DFT results

transition-state theory on rev-vdW-DF2//r2SCAN+rVV10 (no better than guessing on published processes) predicts that the initial uptake of dicarbonyl(methylcyclopentadienyl)(nitrosyl)molybdenum with no inhibitor on bare Ru(0001) versus amorphous SiO2 with 4.1 OH per nm² (precursor at 10 Pa) (remark: this method missed its lab check on sticking probabilities; first steps on ideal surfaces, not a film's selectivity; one patch of a glass that a learned potential made; the slab has a lower form; this approach missed its lab check on selectivity; uptake on Ru(0001) may be too high) has a log10 of the uptake selectivity for Ru(0001) over SiO2 (ratio of rates) at 150 °C of 15.3, a log10 of the uptake selectivity for Ru(0001) over SiO2 (ratio of rates) at 250 °C of 13.4 and a log10 of the uptake selectivity for Ru(0001) over SiO2 (ratio of rates) at 350 °C of 12.0.